Calculations on the (101) surface of Ir4Cu (space group I4/m) (12.8 Å film) with PBEsol yield a mean density of states in a window of roughly ±0.2 eV centred on EF of 0.941 states/eV per atom.
Calculations on the (1 0 0) facet of Si2C (space group I-4m2, #119) (9.7 Å film) with PBEsol yield a mean density of states in a window of roughly ±0.2 eV centred on EF of 0.147 states/eV per atom.
Calculations on the (0001) facet of rhombohedral EuOF (6.4 Å film) with PBEsol yield a mean density of states in a window of roughly ±0.2 eV centred on EF of 2.196 states/eV per atom, an electron spin polarization in an energy window around EF of 100 % and a largest on-site spin moment of 6.060 μ_B.
With PBEsol, we obtain for the (1 1 0) facet of ordered YAs0.2Sb0.8 (space group I4/mmm, #139) (12.1 Å film) a mean density of states in a window of roughly ±0.2 eV centred on EF of 0.136 states/eV per atom.
Calculations on the (110) surface of Ge3Te4 (space group C2/m) (11.4 Å film) with r²SCAN yield a mean density of states in a window of roughly ±0.2 eV centred on EF of 0.342 states/eV per atom.
Calculations on the (10-11) facet of ScHf2Zr4 (space group R-3m, #166) (8.2 Å film) with r²SCAN yield a mean density of states in a window of roughly ±0.2 eV centred on EF of 1.433 states/eV per atom.
Calculations on a (110) thin film of Ca2Pd3 (about 9 Å thick, with La for the outermost Ca) with optB88-vdW yield a mean density of states in a window of roughly ±0.2 eV centred on EF of 0.412 states/eV per atom.
Calculations on the (110) surface of MgNb2Ir3 (space group P4/mmm) (4.1 Å film) with PBEsol (remark: doubtful) yield a mean density of states in a window of roughly ±0.2 eV centred on EF of 0.724 states/eV per atom.
Calculations on NbRu5Al4 (space group P4/mmm) with rev-vdW-DF2 yield a mean density of states in a window of roughly ±0.2 eV centred on EF of 0.610 states/eV per atom.
With PBEsol, we obtain for the (11-20) facet of Ni2AgIn2 (space group P-3m1, #164) (8.6 Å film) (remark: doubtful) a mean density of states in a window of roughly ±0.2 eV centred on EF of 0.624 states/eV per atom.
With PBEsol, we obtain for PuCoC2 (space group Amm2, #38) a mean density of states in a window of roughly ±0.2 eV centred on EF of 1.765 states/eV per atom, an average Fermi velocity of 0.815 10⁵ m/s, an electron spin polarization in an energy window around EF of 87.34 % and a largest on-site spin moment of 4.341 μ_B.
Calculations on the (110) surface of MgPd5Ag4 (space group P4/mmm) (8.9 Å film) with vdW-DF-C09 yield a mean density of states in a window of roughly ±0.2 eV centred on EF of 0.344 states/eV per atom.
With PBEsol, we obtain for the (1 1 0) facet of Sr4Mg3 (space group I4/mmm, #139) (8.6 Å film) a mean density of states in a window of roughly ±0.2 eV centred on EF of 0.907 states/eV per atom.
With PBEsol, we obtain for the (11-20) facet of Bi2AsS (space group R-3m, #166) (4.0 Å film) a mean density of states in a window of roughly ±0.2 eV centred on EF of 0.357 states/eV per atom.
Calculations on the (0 1 0) facet of Ag3Al5 (space group Cm, #8) (7.3 Å film) with r²SCAN yield a mean density of states in a window of roughly ±0.2 eV centred on EF of 0.375 states/eV per atom.
Calculations on the (0001) surface of Pt7Pd2 (space group P-31m) (13.5 Å film) with MS-PBEl yield a mean density of states in a window of roughly ±0.2 eV centred on EF of 2.034 states/eV per atom.